Calculated properties

GaAlO3(0001) surface [R-3, no. 148], t_film = 8.9 Å | LDA | ionization potential: 6.95 eV
hexagonal Na3P(0001) surface, t_film = 17.7 Å | HSE03 | theoretical band gap: 0.86 eV
C54 TiSi2(010) surface [Fddd, no. 70], t_film = 4.1 Å | GGA-PBEsol | mean distance to the nearest neighbour: 2.458 Å | distance between the film's outermost nuclei: 3.015 Å | shortest distance between two atoms: 2.436 Å
RbNa3F4 [Pm-3m, no. 221] | AM05 | formation energy: -2.74 eV per atom
SnSiC2 [P3m1, no. 156], lead-for-tin substitution (Pb_Sn) (site 2 of 3), substitution level 1/9 | SevenNet-0 (machine-learned potential) | substitution energy: 2.03 eV
AlSb [Cmc21], neutral Sb vacancy, under +1.2% of biaxial strain in the (11-20) plane, 32-atom cell, Al-rich | PET-OMat-S (machine-learned potential) | formation energy: 3.05 eV
NbWMo2S8 [P1], neutral S vacancy (site 1 of 8), 24-atom cell, from the pure elements | r2SCAN+rVV10 (remark: doubtful: it includes the strain energy of another functional's geometry) | formation energy: 3.69 eV
In5Ga3O12 [P1, no. 1] | GGA-PBE | density: 6.989 g/cm³ | mean distance to the nearest neighbour: 2.040 Å | lattice constant a: 5.373 Å | lattice constant b: 5.486 Å | lattice constant c: 7.862 Å | mean distance from In to its 6 nearest neighbours: 2.225 Å
Ga4As3P [P-43m, no. 215], neutral interstitial hydrogen atom (H_i), calculated in a cell of 32 atoms | PW91 (remark: doubtful) | net spin moment of the cell: 0.182 μB | largest spin moment on one atom: 0.026 μB
GaAl7(11-20) surface [R-3m, no. 166], t_film = 4.1 Å | r2SCAN+D3(BJ)-ATM (remark: doubtful: it includes the strain energy of another functional's geometry) | surface energy: 1.16 J/m²
Si6Ge3CSn2 [P1, no. 1], antimony-for-germanium substitution (Sb_Ge) (next to 1 Ge, 1 Si and 2 Sn), substitution level 1/12 | RPBE (remark: doubtful: it includes the strain energy of another functional's geometry) | substitution energy: 0.61 eV
TaNbCr4 [P6_3mc, no. 186] | GGA-PBEsol | density of states within about 0.4 eV of the Fermi level: 1.005 states/eV per atom | energy of mixing from TaCr2 and NbCr2 in the P63/mmc structure: 0.054 meV/atom
zinc-blende GaP [F-43m], Ge substituting for Ga, 1 in 16 | GGA-PBE | lattice constant a: 5.522 Å | mean distance from the doped site to its 4 nearest neighbours: 2.436 Å | change in volume per atom: 0.955 %
YSb, thin (001)-oriented layer, approximately 12 Å thick, with Lu on the outermost Y sites | GGA-PBEsol | mean distance to the nearest neighbour: 2.995 Å | height between the outermost atoms: 9.398 Å | distance from a replaced site to the nearest atom of the rest of the film: 2.925 Å
NaCuCl2 [P3m1, no. 156] | GGA-PBE | theoretical band gap: 0.99 eV
GeTe, neutral Te-on-Ge antisite in a sheet, 36-atom cell | HSE06 | ionization potential: 4.39 eV
Hf5C2N3 [C2/m, no. 12], phosphorus-for-nitrogen substitution (P_N) (site 2 of 2), substitution level 1/9 | GGA-PBEsol | density of states within about 0.4 eV of the Fermi level: 0.243 states/eV per atom
In2GaN3 [C2/m, no. 12], neutral indium monovacancy (V_In), +2.25% equibiaxial strain in (10-10) ∥ cubic {211}, supercell size: 24 atoms, pure elemental reservoirs | LDA (remark: doubtful: the cells may differ in a second way, such as a distortion that only some of them made, so their differences needn't come from the stated change) | formation energy: 3.35 eV
RuNi [C2/m, no. 12] | LDA | volume: 11.7 Å³ per atom
HfSnGeSiO8 [P-1, no. 2] | HSE03 (remark: doubtful: it includes the strain energy of another functional's geometry) | energy of mixing from Sn2GeSiO8 and Hf2GeSiO8 in the C2/m structure: 8.591 meV/atom
In3P2As [P-3m1, no. 164], silicon-for-phosphorus substitution (Si_P), substitution level 1/8 | LDA (remark: doubtful: it includes the strain energy of another functional's geometry) | substitution energy: 1.03 eV
Pb3GeSn2(11-20) surface [P3m1, no. 156], t_film = 7.1 Å | WC (remark: doubtful: the gap is so narrow that the bands may be crossed or inverted) | theoretical smallest direct gap: 0.113 eV
rock-salt MnO [Fm-3m], (110) surface, 9.4 Å film | LDA (remark: not the ground state; doubtful: it includes the strain energy of another functional's geometry) | surface energy: 1.46 J/m²
FeSb2 [Pnnm, no. 58] | GGA-PBE (remark: doubtful) | density of states within about 0.2 eV of the Fermi level: 0.533 states/eV per atom